Calculated properties

According to r2SCAN+rVV10, a short-circuited TaC(111)/Ga$_{0.67}$Sc$_{0.33}$N(0001)/TaC(111) capacitor with a wurtzite film and Ta-terminated electrodes (8 cation planes thick, ordered alloy with zigzag chains of the rarer cation, rock-salt TaC strained to fit the film, abrupt single-domain model, at the interface that the polarization points away from) (remark: not checked against measurements) has a number of contacts per unit area between film Ga and electrode Ta atoms of 21.1 per nm², a smallest interatomic separation between film-side Ga and electrode-side Ta of 3.31 Å and a mean contact distance d(Ga_film–Ta_electrode) of 3.32 Å.